First-principles data

## HgMn₃S₂Te₂ (space group Cm)
HISS results
theoretical bandgap: 1.34 eV

## SrGaB2O6 (space group R-3), +0.5% biaxial strain in the (0001) plane
r²SCAN results
average volume per atom: 11.4 Å3/atom

## Ru5Ni (space group P4/mmm), on the lattice of Fe5Ni
HSE results
theoretical bandgap: 0.00 eV

## LuZr₃ (space group P6̄m2)
r²SCAN results
theoretical bandgap: 0.00 eV